DFT results

SiH2I2(ads) → SiH2I(ads) + I(ads) on the Mo(111) surface / rev-vdW-DF2 (remark: this method missed its lab check; it probably has a faster way to split; no saddle, as the path falls straight to the products; a reactant or product has no intact minimum; further bonds break past the saddle) / E_a along the proposed path (from the adsorbed reactant) 0.24 eV / maximum energy along the proposed reaction path, relative to the gas-phase reactant -1.03 eV